## Al3FeY3Si2 (P-62m)
DFT (PBEsol) results
G-modulus: 75.5 GPa
tensile modulus: 181 GPa

## LuGaB2O6 (R-3)
r2SCAN meta-GGA results
G-modulus: 88 GPa
tensile modulus: 228 GPa

## Hf2CuN (Cmcm)
r2SCAN meta-GGA results
G-modulus: 84 GPa
tensile modulus: 218 GPa

## AlHo3C3 (Pnma)
r2SCAN meta-GGA results
G-modulus: 61.2 GPa
tensile modulus: 158 GPa

## schafarzikite-type NiSb2O4
r²SCAN+U results
G-modulus: 22 GPa
tensile modulus: 59 GPa

## CoLaSb2 (P4/nmm)
r2SCAN meta-GGA results
G-modulus: 37 GPa
tensile modulus: 94 GPa

## MgCaAsF (P4/nmm)
r2SCAN meta-GGA results
G-modulus: 29 GPa
tensile modulus: 75 GPa

## Bi2AlIn (I-42d)
r²SCAN+rVV10 results
G-modulus: 21 GPa
tensile modulus: 54 GPa

## V2CuBaO7 (Pnma)
r²SCAN+U results
G-modulus: 34 GPa
tensile modulus: 91 GPa

## PdSe (P42/m)
r2SCAN meta-GGA results
G-modulus: 25 GPa
tensile modulus: 69 GPa

## Al2Zn3Te6 (C2)
r²SCAN+rVV10 results
G-modulus: 23 GPa
tensile modulus: 58 GPa

## Co3CaSi2 (Imma)
r2SCAN meta-GGA results
G-modulus: 94 GPa
tensile modulus: 231 GPa